Computed values

Formula & Space group & Theory & Result \\
\hline
Fr2CrCl5·4H2O & C2/c & r2SCAN+U & magnetic moment on the chromium atom 2.47 Bohr magnetons \\
MnPd5P & P4/mmm & r²SCAN & magnetic moment on the manganese atom 4.26 Bohr magnetons \\
Eu2RhPdGa4 & Amm2 & r²SCAN & magnetic moment on the rhodium atom -0.08 Bohr magnetons \\
Sc6ZnAs2 & P-62m & r²SCAN & magnetic moment on the arsenic atom -0.04 Bohr magnetons \\
NaPdF6 & R-3 & r²SCAN & magnetic moment on the palladium atom 0.36 Bohr magnetons; magnetic moment on the fluorine atom 0.09 Bohr magnetons \\
Ba4MnTa3O12 & Im-3m & r2SCAN+U & magnetic moment on the manganese atom 4.20 Bohr magnetons; magnetic moment on the tantalum atom -0.10 Bohr magnetons \\
Y5Ir2Ga & I4/mcm & r²SCAN & magnetic moment on the gallium atom 0.05 Bohr magnetons \\
SrOs2F11 & I4/mcm & r²SCAN & magnetic moment on the osmium atom 1.15 Bohr magnetons \\
Na2NiMnO4 & P2/m & r2SCAN+U & magnetic moment on the nickel atom -1.66 Bohr magnetons; magnetic moment on the manganese atom 2.68 Bohr magnetons \\
BaCu(CO3)F2 & Pbcm & r²SCAN & magnetic moment on the copper atom 0.72 Bohr magnetons; magnetic moment on the fluorine atom 0.07 Bohr magnetons \\
Hf2CrB6 & P6/mmm & r²SCAN & magnetic moment on the chromium atom 2.33 Bohr magnetons \\
V15MoFe4 & P4/mmm & r²SCAN & magnetic moment on the molybdenum atom 0.11 Bohr magnetons \\